Computed values

Compound; Space group; System; Theory; Remark; Result
Pb6CdSnTe8; P2/m, No. 10; -; HSE; -; calculated direct gap E_g,dir 0.940 eV
Sc4VP5; Immm, No. 71; -; SevenNet-l3i5 (machine-learned potential); -; enthalpy of formation -1.28 eV/atom
vanadium pentoxide (V2O5); P-1, No. 2; -; HSE06+D3; doubtful; m_e* 1.81 m₀
Cu2InAlO4; P2/m, No. 10; under biaxial strain of -0.5% in the (100) plane; r²SCAN; -; "directionally averaged hole effective mass (harmonic mean) 1.173 m₀; E(ε) − E(0) 0.505 meV per atom; mean in-plane stress (negative in compression) -1.135 GPa"
Sr2Zn3Cd5; P-4m2; -; GGA-PBEsol; -; cell volume per atom 23.5 Å^3/atom
Ta3CoBi; P2_1/m, No. 11; -; PET-OMat-S (machine-learned potential); -; "Hill shear modulus 47.29 GPa; Young's modulus E in the Hill approximation 127.1 GPa; Poisson's ratio ν_H in the Hill approximation 0.343; longitudinal acoustic velocity (polycrystalline average) 3.721 km s⁻¹; polycrystalline shear wave velocity 1.818 km s⁻¹; Debye temperature derived from elastic moduli 228.6 K"
half-Heusler ErNiBi; -; -; r²SCAN; -; Debye temperature derived from elastic moduli 261.7 K
CdGeCl4; C2/m, No. 12; -; rev-vdW-DF2; -; cell volume per atom 25.3 Å^3/atom